C8H6ClN (P-1) by PET-OMAD-S+D3(BJ) (machine-learned potential) => formation energy per atom 0.01 eV atom⁻¹
Y4Hf3Ge3O18 (Cm) by DFT (PBEsol) => formation energy per atom -2.96 eV atom⁻¹
Li4Sr4Bi3Sb (I4mm), +0.75% uniaxial strain along [100] by GW (G₀W₀@r2SCAN) => calculated band gap 1.49 eV
CsUTiTe5 (Pmma), +0.8% (001) biaxial strain by DFT (PBEsol) => N(E) within ~0.4 eV of EF 0.915 states/eV per atom, spin polarization near EF 61.09 %, maximum local spin moment 1.712 μB, ⟨σ∥⟩ (tension positive) 0.512 GPa